Computed values

We ran DFT (r2SCAN) on SrFe2Al10 (Cmcm) (remark: With all its spins parallel, the crystal lies 6.8 meV per spin above this order in r2SCAN, which is far less than in the model. So its spins don't follow the model, and none of these values can be relied on) and found that its θCW is 46 K.
When Y₂FeAl₄Ge₂ (I4/mmm) is calculated with r²SCAN + spin-orbit coupling, the orbital magnetic moment of iron with spins along [110] is 0.038 Bohr magnetons and the orbital magnetic moment of iron with spins along [1 1̄ 0] is 0.037 Bohr magnetons.
We ran hybrid DFT (HSE06) on Ca on La's site in rhombohedral LaAlO3 (R-3c) and found that its donor level (0/+) above Ev is 0.13 eV, its donor level (0/+) below Ec is 5.33 eV, its acceptor level (−/0) above Ev is 0.27 eV and its acceptor level (−/0) below Ec is 5.20 eV.
When electrons in the conduction band of Y₂Zr₈O₁₉ (P4̄m2) is calculated with HSE06 + spin-orbit coupling, the S (900 K, doping 1e+18 cm⁻³) is -559 μV K⁻¹, the S (900 K, doping 1e+19 cm⁻³) is -361 μV K⁻¹ and the S (900 K, doping 1e+20 cm⁻³) is -174 μV K⁻¹.
We ran DFT (r2SCAN) on CaY₂AgAu₂Al₃ (Amm2) and found that its zz component of the Au electric-field-gradient tensor in its principal axis system is 19.0 ×10²¹ V/m², its gold electric field gradient (EFG) asymmetry parameter is 0.37, its modulus of the gold nuclear quadrupole coupling e²Qq/h is 251 MHz and its max. NQR freq. (Au) is 128 MHz.
We ran hybrid DFT (HSE06) on F on the O site in scheelite-type BaMoO₄ and found that its acceptor level (−/0) below Ec is 0.41 eV.
When Mn₂Ni₃Ga (P3̄m1) is calculated with r²SCAN + spin-orbit coupling, the magnetic anisotropy constant K is -0.12 MJ/m³ and the magnetocrystalline anisotropy (MCA) is -0.010 meV per magnetic atom.
We ran r²SCAN+rVV10 with HSE06 band edges on tetragonal Bi₂O₂Te(101)/orthorhombic CaSO₄(100) and found that its CBO (Bi₂O₂Te relative to CaSO₄) is -3.66 eV.
We ran r²SCAN+rVV10 with HSE06 band edges on Cr on the Ba site in hexagonal antiperovskite Ba₃SbN (remark: further charges may be stable) and found that its double donor level (+/2+) above Ev is 0.50 eV, its donor level (0/+) above Ev is 0.78 eV and its donor level (0/+) below Ec is 0.65 eV.
We ran r²SCAN+rVV10 with HSE06 band edges on interstitial Al in Cs3Al2Sb3 (P21/m) (in the growth that favours it most) and found that its formation energy (charge -1, Fermi level at VBM) is 3.56 eV.
We ran r²SCAN shifted to the HSE06 gap on Sr3CuRhO6 (C2/c) and found that its direct optical absorption coefficient α at λ = 589 nm is 7.6 per μm.
When Al2SiTe (I-42d) is calculated with r²SCAN+rVV10 and r²SCAN, the h⁺ polaron eff. mass is 0.41 mₑ.
We ran DFT (r2SCAN) on K2Al2Sb2O7 (P-3m1) (at 300 K) and found that its κ_lat is 2.5 W m⁻¹ K⁻¹, its kL (no isotope scattering) is 2.5 W m⁻¹ K⁻¹, its lattice thermal conductivity including grain-boundary scattering (100 nm grains) is 2.2 W m⁻¹ K⁻¹, its thermal diffusivity α (lattice only) is 1.3 mm²/s and its heat-capacity-weighted anharmonic phonon linewidth as a percentage of frequency is 4.1.
When CsAu₂F₇ (C2/c) is calculated with DFT (r2SCAN), the modulus of the gold nuclear quadrupole coupling e²Qq/h is 327 MHz and the max. NQR freq. (Au) is 177 MHz.
When Co on the Sc site in YSc₃O₆ (P2₁/m) (2e site at (0.17, 0.25, 0.59), most favorable growth conditions for the defect) is calculated with r²SCAN with HSE06 band edges, the E_form (EF at midgap) is 0.73 eV.
We ran DFT (r2SCAN) on RhIr2Pt (P4mm) and found that its zz component of the Rh electric-field-gradient tensor in its principal axis system is -0.09 ×10²¹ V/m², its zz component of the Pt electric-field-gradient tensor in its principal axis system is 1.27 ×10²¹ V/m² and its platinum electric field gradient (EFG) asymmetry parameter is 0.00.